According to DFT (r2SCAN), Mo [Im-3m] has a density of states within about 0.2 eV of the Fermi level of 0.564 states/eV per atom, a mean Fermi velocity of 8.393 10⁵ m/s and a melting point of 2844 K. As measured, Mo (Im-3m) has a melting point of 2620 °C (approximate).
According to revPBE, a two-dimensional structure of CuCoSeTe has a density of states within about 0.2 eV of the Fermi level of 0.862 states/eV per atom, a spin polarisation near the Fermi level of -46.88 % and a largest spin moment on one atom of 1.733 μB.
According to DFT (PBEsol), CaGaN [P4/nmm, No. 129] (-0.8% biaxial strain in the (001) plane) has a density of states within about 0.2 eV of the Fermi level of 0.146 states/eV per atom, an energy relative to the unstrained cell of 1.234 meV/atom and a mean in-plane stress, positive in tension of -1.481 GPa.
At the DFT (r2SCAN) level, Sn₂C₃Si₃ [Cm, No. 8] (+1.5% uniaxial strain along [001]) shows a density of states within about 0.2 eV of the Fermi level of 0.125 states/eV per atom, an energy relative to the unstrained cell of 2.354 meV/atom and a uniaxial stress, positive in tension of 3.357 GPa.
At the DFT (PBEsol) level, MgCdCu2O4 [P4mm] shows a density of states within about 0.2 eV of the Fermi level of 0.272 states/eV per atom.
According to DFT (LDA), InGaNSb [P3m1, No. 156] (-1% biaxial strain in the (0001) plane) has a density of states within about 0.2 eV of the Fermi level of 0.215 states/eV per atom and a mean in-plane stress, positive in tension of -1.464 GPa.
According to DFT (PBE), NiAl₅ [C2/m, No. 12] has a density of states within about 0.2 eV of the Fermi level of 0.385 states/eV per atom.
At the DFT (PBE) level, Ir₂PtNiSi₄ [Pm, No. 6] (+1.5% uniaxial strain along [001]) shows a density of states within about 0.2 eV of the Fermi level of 0.259 states/eV per atom, an energy relative to the unstrained cell of 1.904 meV/atom and a uniaxial stress, positive in tension of 2.843 GPa.
At the DFT (PBEsol) level, TiWRh₂ [P4/mmm, No. 123] shows a density of states within about 0.2 eV of the Fermi level of 0.874 states/eV per atom and a mean Fermi velocity of 3.916 10⁵ m/s.
At the DFT (r2SCAN) level, WP2 [I4/mmm] (on the lattice of WAs2) shows a density of states within about 0.2 eV of the Fermi level of 0.668 states/eV per atom and a mean Fermi velocity of 5.133 10⁵ m/s.
According to DFT (PBEsol), CaTaNb2O6 [Amm2] (-4.5% biaxial strain in the (100) plane, other dimensions held) has a density of states within about 0.2 eV of the Fermi level of 0.418 states/eV per atom, an energy relative to the unstrained cell of 73.05 meV/atom and a mean in-plane stress, positive in tension of -22.12 GPa.
According to DFT (LDA), CuSnO₂ [P4mm, No. 99] (remark: doubtful: it relaxed to a cell whose proportions differ from the given one's by over 8%) has a density of states within about 0.2 eV of the Fermi level of 0.469 states/eV per atom, a mean Fermi velocity of 3.322 10⁵ m/s, a shear modulus (Hill average) of 27.02 GPa, a Young's modulus (Hill average) of 70.53 GPa, an elastic constant C11 of 199.5 GPa and an elastic constant C12 of 102.4 GPa.
According to DFT (PBE), RuSi2 [Fm-3m] (on the lattice of CoSi2) has a density of states within about 0.2 eV of the Fermi level of 0.611 states/eV per atom, an elastic constant C11 of 310.4 GPa, an elastic constant C12 of 351.0 GPa and an elastic constant C44 of -42.97 GPa.
According to rev-vdW-DF2, CuO [Cmce] (+2.4% biaxial strain in the (001) plane, other dimensions held) has a density of states within about 0.2 eV of the Fermi level of 0.787 states/eV per atom, an energy relative to the unstrained cell of 9.216 meV/atom and a mean in-plane stress, positive in tension of 5.736 GPa.
At the DFT (PBE) level, MnFePtCo [P4mm, No. 99] shows a density of states within about 0.2 eV of the Fermi level of 0.695 states/eV per atom and a largest spin moment on one atom of 3.533 μB.
At the DFT (PBEsol) level, Ti₂PdNiSi₄ [Pm, No. 6] (+6.75% shear strain between [010] and [001]) shows a density of states within about 0.2 eV of the Fermi level of 0.336 states/eV per atom, an energy relative to the unstrained cell of 21.89 meV/atom and a shear stress of 7.209 GPa.
According to DFT (PBEsol), YPtZn [I4mm, No. 107] (+0.75% shear strain between [001] and [100]) has a density of states within about 0.2 eV of the Fermi level of 0.447 states/eV per atom, a mean Fermi velocity of 5.203 10⁵ m/s, an energy relative to the unstrained cell of 0.092 meV/atom and a shear stress of 0.232 GPa.
At the DFT (PBEsol) level, Mo2TiN3 [P-6m2] shows a density of states within about 0.2 eV of the Fermi level of 0.366 states/eV per atom, a shear modulus (Hill average) of 213.6 GPa, a Young's modulus (Hill average) of 531.7 GPa, an elastic constant C11 of 624.1 GPa, an elastic constant C12 of 165.4 GPa and an elastic constant C13 of 206.2 GPa.
According to optB88-vdW, T′-lanthanum cuprate [I4/mmm, No. 139] (+0.75% shear strain between [100] and [001]) (remark: doubtful) has a density of states within about 0.2 eV of the Fermi level of 0.167 states/eV per atom.
According to r2SCAN+rVV10, HfTi₂Si₂ [I4/mmm, No. 139] has a density of states within about 0.2 eV of the Fermi level of 0.614 states/eV per atom.
According to AM05+SOC, HfMo₃N₄ [P-3m1, No. 164] has a density of states within about 0.2 eV of the Fermi level of 0.364 states/eV per atom.
According to DFT (LDA), B1 cadmium telluride (-1.5% uniaxial strain along [110]) has a density of states within about 0.2 eV of the Fermi level of 0.469 states/eV per atom and a mean Fermi velocity of 5.714 10⁵ m/s.
According to DFT (PBEsol), Mn₃InC [Pm-3m, No. 221] (remark: doubtful) has a density of states within about 0.2 eV of the Fermi level of 0.904 states/eV per atom.
According to r2SCAN+D3(BJ), BAlAsSb [Pmm2, No. 25] (remark: doubtful) has a density of states within about 0.2 eV of the Fermi level of 0.038 states/eV per atom.
According to rVV10, NbWO₅ [I4mm, No. 107] (at 6 GPa) has a density of states within about 0.2 eV of the Fermi level of 0.281 states/eV per atom.
At the WC level, praseodymium sesquioxide (Pr₂O₃) [P-3m1, No. 164] (+0.5% uniaxial strain along [0001]) shows a density of states within about 0.2 eV of the Fermi level of 1.900 states/eV per atom, a spin polarisation near the Fermi level of 100 % and a largest spin moment on one atom of 1.907 μB.
At the DFT (PBEsol) level, a two-dimensional structure of RuFeBr₆ (remark: doubtful) shows a density of states within about 0.2 eV of the Fermi level of 1.223 states/eV per atom, a spin polarisation near the Fermi level of 22.17 % and a largest spin moment on one atom of 3.563 μB.
At the DFT (PBEsol) level, Tl3CeF6 [Fm-3m] (at 1 GPa) shows a density of states within about 0.2 eV of the Fermi level of 0.473 states/eV per atom, a spin polarisation near the Fermi level of 61.17 % and a largest spin moment on one atom of 0.643 μB.
According to DFT (PBE), VTa₂C₃ [P-3m1, No. 164] has a density of states within about 0.2 eV of the Fermi level of 0.422 states/eV per atom.
At the revPBE level, Ba₂BiNbO₆ [P4/mmm, No. 123] shows a density of states within about 0.2 eV of the Fermi level of 0.132 states/eV per atom.
At the LAK level, δ′-NbN [P63/mmc] (+1.6% uniaxial strain along [1-100], other dimensions held) shows a density of states within about 0.2 eV of the Fermi level of 0.296 states/eV per atom and a mean Fermi velocity of 4.170 10⁵ m/s.
According to optB88-vdW, Co₂GaAl [P4/mmm, No. 123] (+0.8% biaxial strain in the (100) plane) has a density of states within about 0.2 eV of the Fermi level of 0.554 states/eV per atom, a mean Fermi velocity of 2.492 10⁵ m/s, an energy relative to the unstrained cell of 0.753 meV/atom and a mean in-plane stress, positive in tension of 1.737 GPa.